| formula | system | theory | remark | log10 of the rate constant of the reaction from the adsorbed state in s⁻¹ (250 °C) |
|---|---|---|---|---|
| bare (100) face of TiN | reaction Ru(EtCp)(dmpd) → Ru(EtCp)* + dmpd* (Ru(EtCp)(dmpd) = (2,4-dimethylpentadienyl)(ethylcyclopentadienyl)ruthenium) at a full inhibitor layer of trimethoxy(propyl)silane (bound by Si(nPr)(OMe)3 → SiC5H13O2* + CH3O*; 1.7 per nm²), supercell area 1.78 nm², p_gas = 10 Pa | transition-state theory on optB88-vdW//r²SCAN+rVV10 | not checked against measurements; a structure isn't fully relaxed; from a constrained structure, not a true saddle; its electronic state is in doubt; with estimated vibrations | -35.1 |
| amorphous SiO2 with 4.1 OH per nm² | reaction [C4H12NSi]* + Ru(C6H6)(chd) → [C4H12NSi]Ru(C6H6)* + chd (Ru(C6H6)(chd) = (benzene)(1,3-cyclohexadiene)ruthenium) at a full inhibitor layer of bis(dimethylamino)dimethylsilane (bound by SiMe2(NMe2)2 + H* → SiC4H12N* + C2H7N; 2.1 per nm²), 1.45 nm² cell, gas at 10 Pa | transition-state theory on HSE06-D3(BJ)//r²SCAN+rVV10 | not checked against measurements; from a constrained structure, not a true saddle; one patch of a glass that a learned potential made; the slab has a lower form; the true top may be higher; with estimated vibrations | -20.4 |
| amorphous Si3N4 with 4.3 NH2 and 4.3 NH per nm² | reaction Mo(CO)6 → MoC6O6(NH2)* (in which the surface's Si-N bond parts, with what it took from the surface in brackets) at a full inhibitor layer of methanesulfonic acid (bound by MeSO3H + NH2* → CH3SO3* + NH3; 3.4 per nm²), 1.16 nm² cell, gas at 10 Pa | transition-state theory on rev-vdW-DF2//r²SCAN+rVV10 | not checked against measurements; an unconfirmed saddle; its edge-sharing tetrahedra may be unusually reactive; one patch of a glass that a learned potential made; the slab has a lower form; with estimated vibrations | -11.1 |
| bare molybdenum(110) | reaction Ru(EtCp)2 → Ru(EtCp)* + EtCp* (Ru(EtCp)2 = bis(ethylcyclopentadienyl)ruthenium) at a full inhibitor layer of ethanol (bound by EtOH → C2H5O* + ½ H2; 5.9 per nm²), less one molecule per cell,, supercell area 1.54 nm², p_gas = 10 Pa | transition-state theory on optB88-vdW//r²SCAN+rVV10 | not checked against measurements; a spectator ligand has slipped on or left its metal; from a constrained structure, not a true saddle; the reference layer relaxed to a lower form; the top may be a constrained point on the way into the layer; with estimated vibrations | -6.3 |
| bare copper(111) | reaction HfI4 → HfI4* (between the inhibitors) at a full inhibitor layer of acetylacetone (enol) (bound by Hacac → C5H7O2* + ½ H2; 2.7 per nm²), supercell area 1.48 nm², p_gas = 10 Pa | transition-state theory on optB88-vdW//r²SCAN+rVV10 | not checked against measurements; from a constrained structure, not a true saddle; the inhibitors move aside, over an unknown barrier; the top may be a constrained point on the way into the layer; with estimated vibrations | 8.8 |
| a-HfO2 with a surface OH coverage of 6.7 per nm² | reaction O-[C6H11]* + HfCp(NMe2)3 → O-Hf(C5H5)(NMe2)2* + [C6H11]NMe2 (HfCp(NMe2)3 = (cyclopentadienyl)tris(dimethylamido)hafnium) at a full inhibitor layer of 3-hexyne (bound by hexyne + H* → C6H11*; 2.5 per nm²), less one molecule per cell,, supercell area 1.19 nm², p_gas = 10 Pa | transition-state theory on ωB97M-V//r²SCAN+rVV10 | not checked against measurements; an unconfirmed saddle; one patch of a glass that a learned potential made; with estimated vibrations | -2.7 |
| bare ruthenium(0001) | reaction [CH3S]* + Hf(NMe2)4 → NMe2* + [CH3S]Hf(NMe2)3 (Hf(NMe2)4 = tetrakis(dimethylamido)hafnium) at a full inhibitor layer of methanethiol (bound by MeSH → CH3S* + ½ H2; 6.3 per nm²), supercell area 1.57 nm², p_gas = 10 Pa | transition-state theory on optB88-vdW//r²SCAN+rVV10 | not checked against measurements; with estimated vibrations | -15.7 |
| a-TiO2 with a surface OH coverage of 4.1 per nm² | reaction O-H* + Ru(cymene)(chd) → O-Ru(chd)(cymene·H)* (Ru(cymene)(chd) = (1,3-cyclohexadiene)(p-cymene)ruthenium), supercell area 1.46 nm², p_gas = 10 Pa | transition-state theory on HSE06-D3(BJ)//r²SCAN+rVV10 | r2SCAN+rVV10 missed its lab check on sticking probabilities; a lower path may exist; one patch of a glass that a learned potential made; with estimated vibrations | -5.0 |